* Al3P2As in No. 156, -0.75% uniaxial strain parallel to [0001]: GFN1-xTB (tight binding) wavenumber of the lowest-lying optical phonon at the Brillouin zone centre (negative if imaginary) 59.88 cm⁻¹
* GaInYP3 in No. 12: PET-OMat-S (machine-learned potential) wavenumber of the lowest-lying optical phonon at the Brillouin zone centre (negative if imaginary) -163.2 cm⁻¹
* ordered Mg0.25Cd0.5Zn0.25S in No. 156, under biaxial strain of +1.5% in the (0001) plane: GGA-PBEsol wavenumber of the lowest-lying optical phonon at the Brillouin zone centre (negative if imaginary) 35.87 cm⁻¹, orientationally averaged electronic relative permittivity ε_r,∞ 5.608, zero-frequency electronic refractive index (directional average) 2.368
* NbTeSe, nanosheet: GGA-PBEsol wavenumber of the lowest-lying optical phonon at the Brillouin zone centre (negative if imaginary) -86.31 cm⁻¹
* PbAs2O6 in No. 162: GGA-PBEsol wavenumber of the lowest-lying optical phonon at the Brillouin zone centre (negative if imaginary) 84.75 cm⁻¹
* CuAu-type In0.5Ga0.5P: PET-OMat-S (machine-learned potential) wavenumber of the lowest-lying optical phonon at the Brillouin zone centre (negative if imaginary) 76.85 cm⁻¹
* B1 SiC, uniaxial strain ∥ [111]: +3.6%, transverse dimensions constant: PET-OMat-S (machine-learned potential) wavenumber of the lowest-lying optical phonon at the Brillouin zone centre (negative if imaginary) 315.8 cm⁻¹
* YSc2N3 in Cmcm: GGA-PBE wavenumber of the lowest-lying optical phonon at the Brillouin zone centre (negative if imaginary) 78.56 cm⁻¹